Calculated properties

SnSSe (space group P3m1), freestanding sheet, number of layers: 1
functional: LDA
remark: doubtful
electron affinity: 5.4 eV

GeSiO4 (100) surface (space group Cmmm), 6.1-Å-thick slab
functional: HSE06@PBE
electron affinity: 4.7 eV